Computed values

Calculations on a surface O atom (bonded to 3 Ru, and to Hf of the adsorbate; 0.3 Å above the adsorbate-free surface's top heavy atom) beside reacted Hf(MeCp)2Me(OMe) (split into C13H17HfO (on O) and CH3 (on Ru)) on Ru(0001) with a quarter monolayer of atomic oxygen adsorbed at hcp hollows in a (2×2) arrangement (coverage = 0.57/nm2) with r2SCAN+rVV10 (remark: other products may be lower) yield a shortest bond length O-Ru of 2.12 Å, a longest bond length O-Ru of 2.17 Å and a bond length O-Hf (to the adsorbate) of 2.12 Å.
Calculations on the reaction CH2* + O* → CH* + OH* on the Rh(100) surface with optB88-vdW//rev-vdW-DF2 (remark: the same calculation in rev-vdW-DF2 missed its lab check) yield an activation barrier from the separately adsorbed reactants of 0.76 eV.
With DD-PBE0 on r2SCAN geometries, we obtain for an extra Ni atom in organosilicate glass (SiCOH) with one methyl group to each Si (charge +2, Fermi level at mid-gap, mean over cells' lowest sites) (remark: not checked against measurements; the glass is a bond-switching model) a solution energy (against a free Ni atom) of -0.19 eV.
With transition-state theory with Eckart tunneling on ωB97M-V//ωB97X-D3(BJ), we obtain for the gas-phase protolysis Ir(CH2CHCHCH2)Cp + HCOOH → Ir(CH2CHCHCH2)(HCOO) + CpH (remark: this method missed its lab check on rates) a log10 of the rate constant in cm³ molecule⁻¹ s⁻¹ (100 °C, high-pressure limit) of -34.5, a log10 of the rate constant in cm³ molecule⁻¹ s⁻¹ (200 °C, high-pressure limit) of -30.4, a log10 of the rate constant in cm³ molecule⁻¹ s⁻¹ (300 °C, high-pressure limit) of -27.6 and a log10 of the rate constant in cm³ molecule⁻¹ s⁻¹ (400 °C, high-pressure limit) of -25.6.